DFT results

crystal & symmetry & system & functional & mean outward displacement of first-shell atoms from the defect site [Å] & maximum atomic displacement in the host lattice [Å] \\
\hline
TaN & I4₁md, #109 & neutral point defect V_Ta, 36-atom supercell & r2SCAN & 0.100 & 0.109 \\
Mo₁₅Co & Pm3̄m, #221 & neutral point defect V_Mo (site 1 of 4), 32-atom supercell & r2SCAN & -0.024 & 0.029 \\
YFe6Ga6 & Immm & neutral Fe vacancy (site 1 of 2), 26-atom cell & PBEsol & -0.009 & 0.052 \\
LaPd₄Al & Cmmm, #65 & neutral point defect V_La, 36-atom supercell & r2SCAN & -0.012 & 0.097 \\